Computed values

interstitial N at the coincidence interface of Si-terminated NiSi2(111) with Ti-terminated TiN(111), one solute atom per 0.88 nm², matched at 7:12 surface cells, rotated by 10.9°, TiN strained by -2.8% and -2.8%
functional: DFT (r2SCAN)
remark: not checked against measurements; an idealized interface, with no sites tried inside the TiN
segregation energy for the energetically preferred site, interstitial solute in bulk NiSi2 as reference (negative = stable segregation): -2.28 eV

interstitial C at the Σ5 (210)[001] symmetric tilt grain boundary in fluorite NiSi2, one solute atom per 1.30 nm²
functional: DFT (PBEsol)
remark: not checked against measurements
segregation energy for the energetically preferred site, interstitial solute in bulk NiSi2 as reference (negative = stable segregation): -2.58 eV

interstitial N at the metastable form of the coincidence interface of Si-terminated NiSi2(111) with O-terminated α-quartz SiO2(0001), area per solute 0.88 nm², supercell with 7:4 surface cells, rotation angle 19.1°, in-plane strains in SiO2 of 2.4% and 2.4%
functional: RPBE
remark: not checked against measurements; an idealized interface, with no sites tried inside the SiO2; the partner has distorted; the clean interface may be only metastable
segregation energy for the energetically preferred site, interstitial solute in bulk NiSi2 as reference (negative = stable segregation): -2.50 eV